Computed values

[r²SCAN+rVV10 with HSE06 band edges] monoclinic GeAsSe (space group C2/m), chlorine on the selenium site (Cl_Se) (remark: further charges may be stable): zero-phonon energy for hole capture at a centre of charge -1 = 0.56 eV, structural relaxation energy after a defect of charge -1 captures a hole = 0.10 eV, ⟨ħω⟩ (h⁺ capture, initial q = -1) = 26 meV, classical hole capture barrier from the configuration coordinate diagram (initial charge -1) = 0.53 eV, vertical emission energy for radiative hole capture by the -1 state = 0.46 eV, photoluminescence linewidth at 300 K for recombination of a valence-band hole with the defect in charge state -1 = 0.18 eV